DFT results

Task: estimate the HSE06 result for a Pd-on-Al substitution in GaAl7N8 in Cm, #8 (ordered compound, not a random alloy, Wyckoff site 2a, 4 × N at d_avg = 1.90 Å).
Answer: distance from the Pd atom to its nearest neighbour, N (charge +2) 1.96 Å, displacement of the Pd atom from the lattice site (charge +2) 0.08 Å, distance from the Pd atom to its nearest neighbour, N (charge +1) 1.99 Å, displacement of the Pd atom from the lattice site (charge +1) 0.05 Å, distance from the Pd atom to its nearest neighbour, N (charge 0) 2.08 Å and displacement of the Pd atom from the lattice site (charge 0) 0.01 Å